PbGe2Br6 [C2/m] was studied in rev-vdW-DF2, where its mean electron mass equals 0.39 m_e.

Within r2SCAN, Be2BO3H [R-3c] ((0001) in-plane biaxial strain of -1.5%) is found to have a mean electron mass of 1.26 m_e.

beta-lithium nitride [P63/mmc] (strained +4.5% in shear between [11-20] and [1-100]) was studied in r2SCAN, where its mean electron mass equals 0.35 m_e.

Within mBEEF, Ca2ZnO3 [P-3m1] is found to have a mean electron mass of 0.43 m_e.

Sr2ZnO3 [P-3m1] was studied in HSE06, where its mean electron mass equals 0.34 m_e.

rock-salt strontium oxide (+3% biaxial strain in (110), no Poisson relaxation) was studied in optB86b-vdW (remark: doubtful), where its mean electron mass equals 0.53 m_e. In the lab, unstrained SrO (Fm-3m) shows an electron mass of 0.77 m_e (polaron, Hall mobility).

ordered Ga0.2Al0.8N [I4/m] (uniaxial strain ∥ [100]: -4.5%, transverse dimensions constant) was studied in mTASK (remark: doubtful), where its mean electron mass equals 0.55 m_e.

Within optPBE-vdW, CaOF [C2/m] is found to have a mean electron mass of 1.58 m_e.

Within TASK, TlGaF6 [R-3] is found to have a mean electron mass of 0.73 m_e.

Be2Si2P3As [C2] was studied in HSE06, where its mean electron mass equals 0.32 m_e.

Within WC, BaPb2Sc4O9 [R-3m] is found to have a mean electron mass of 0.35 m_e.

Within PBEsol, Cs2Rb2KCuSb2 [R-3m] ((10-10) in-plane biaxial strain of -2%) is found to have a mean electron mass of 0.19 m_e.

ZnSiO3 [R32] (-1.5% biaxial strain in the (0001) plane) was studied in PBEsol+D3, where its mean electron mass equals 0.33 m_e.

C5H5Cl3Ti [P21/m] (under 1.5 GPa) was studied in r²SCAN+D3(BJ) (remark: doubtful), where its mean electron mass equals 4.05 m_e.

RbGaP [C2/m] was studied in r2SCAN, where its mean electron mass equals 0.25 m_e.

C8H6Se2 [P21/c] (under 3 GPa) was studied in LDA (remark: doubtful), where its mean electron mass equals 1.41 m_e.